Computed values

1. TiNiRh₂ [P4₂/mmc]: r2SCAN meta-GGA elastic shear modulus 120 GPa, tensile modulus 307 GPa
2. AlTa3N4 [P63/mmc], (10-13) surface: DFT (PBEsol) E_surf 2.8 J/m²
3. Cs₄Nb₂₀S₄₁ [R3m]: r²SCAN+rVV10 (remark: the magnetic order is undecided) total magnetic moment per atom 0.0 μB per atom
4. LiCuSiS₃ [P2₁]: r²SCAN+rVV10 total magnetic moment per atom 0.0 μB per atom